Computed values

bare molybdenum(110), reaction C9H13O3Si* + H2 → SiPh(OMe)3 + H* at a full inhibitor layer of trimethoxy(phenyl)silane (bound by SiPh(OMe)3 → SiC9H13O3* + ½ H2; 1.3 per nm²), 1.54 nm² cell / r2SCAN+rVV10 (remark: this method missed its lab check on layers' densities and losses; a barrierless path may exist) / E_TS − E_IS, with the adsorbed state as initial state (IS): 0.37 eV / saddle-point energy relative to the isolated reactants: -0.01 eV / largest barrier from a minimum on the path itself: 1.58 eV
amorphous Si₂N₂O surface terminated with 1.7 NH₂, 3.4 OH and 3.4 NH groups per nm², reaction O-H* + Hf(MeCp)2Me(OMe) → O-Hf(MeCp)2Me* + MeOH (Hf(MeCp)2Me(OMe) = methoxo(methyl)bis(methylcyclopentadienyl)hafnium), 1.18 nm² cell / ωB97M-V//r2SCAN+rVV10 (remark: r2SCAN+rVV10 missed its lab check on barriers; its edge-sharing tetrahedra may be unusually reactive; one patch of a glass that a learned potential made; the slab has a lower form) / E_TS − E_IS, with the adsorbed state as initial state (IS): 0.70 eV / saddle-point energy relative to the isolated reactants: -0.56 eV
bare ruthenium(0001), reaction HfCp(NMe2)3 → Hf(C5H5)(NMe2)2* + NMe2* (HfCp(NMe2)3 = (cyclopentadienyl)tris(dimethylamido)hafnium) at a full inhibitor layer of (dimethylamino)trimethylsilane (bound by SiMe3(NMe2) → SiC5H14N* + ½ H2; 1.9 per nm²), 1.57 nm² cell / rev-vdW-DF2//r2SCAN+rVV10 (remark: not checked against measurements; from a constrained structure, not a true saddle; the inhibitors move aside, over an unknown barrier) / E_TS − E_IS, with the adsorbed state as initial state (IS): 2.37 eV
pristine TiN(100), reaction [C8H17O3P]H* + Ru(EtCp)2 → [C8H17O3P]Ru(EtCp)* + EtCpH (Ru(EtCp)2 = bis(ethylcyclopentadienyl)ruthenium) at a full inhibitor layer of octylphosphonic acid (bound by OctPO3H2 → PC8H18O3* + ½ H2; 5.0 per nm²), less one molecule per cell,, 1.78 nm² cell / r2SCAN+rVV10 (remark: not checked against measurements; a lower path may exist; from a constrained structure, not a true saddle; its electronic state is in doubt) / E_TS − E_IS, with the adsorbed state as initial state (IS): 7.70 eV
disordered RuO₂ layer on Ru(0001), with 3.8 OH per nm² (a model of ruthenium's native oxide), reaction Ti(NMe2)4 → Ti(NMe2)3* + NMe2* (Ti(NMe2)4 = tetrakis(dimethylamido)titanium), 1.57 nm² cell / r2SCAN+rVV10 (remark: this method missed its lab check on barriers; includes a change of the surface's moments; includes a rearrangement of the surface; one patch of a glass that a learned potential made; other bonds change too) / E_TS − E_IS, with the adsorbed state as initial state (IS): 1.34 eV
bare Cu(111), reaction C4H9S* → C4H8S + H* at a full inhibitor layer of diethyl sulfide (bound by Et2S → C4H9S* + ½ H2; 2.7 per nm²), 1.48 nm² cell / rev-vdW-DF2//r2SCAN+rVV10 (remark: r2SCAN+rVV10 missed its lab check on layers' densities and losses) / activation barrier: 1.18 eV / ΔE_rxn to the adsorbed products: 0.49 eV / energy change of reaction, with the gaseous product released from the surface: 1.22 eV / desorption energy of the gaseous by-product: 0.73 eV
fluorine-functionalized amorphous HfO₂ at a coverage of 6.7 F/nm², reaction MoO2Cl2 → MoO2Cl* + Cl*, 1.19 nm² cell / HSE06-D3(BJ)//r2SCAN+rVV10 (remark: r2SCAN+rVV10 missed its lab check on barriers; includes a rearrangement of the surface; one patch of a glass that a learned potential made; the slab has a lower form) / E_TS − E_IS, with the adsorbed state as initial state (IS): 1.62 eV
methylated amorphous SiO₂ as a model for SiOCH, with 2.8 Si–CH₃ nm⁻² and 1.4 OH nm⁻², reaction O-H* + Cu(hfac)2 → O-Cu(hfac)* + Hhfac (Cu(hfac)2 = bis(hexafluoroacetylacetonato)copper), 2.90 nm² cell / HSE06-D3(BJ)//r2SCAN+rVV10 (remark: r2SCAN+rVV10 missed its lab check on barriers; one patch of a glass that a learned potential made; the slab may have a lower form) / E_TS − E_IS, with the adsorbed state as initial state (IS): 1.19 eV / saddle-point energy relative to the isolated reactants: 0.03 eV